DFT results

crystal  space group  system  functional  remark  hole eff. mass (directional harmonic avg.) [m_0]  measured
cubic GaAs  -  -4.5% (111) biaxial strain  WC  -  0.086  unstrained GaAs (F-43m): hole mass 0.45 m_e (300 K)
CaPb3Se4  Pm-3m  -  DFT (PBEsol)  doubtful: the gap is so narrow that the bands may be inverted  0.093  -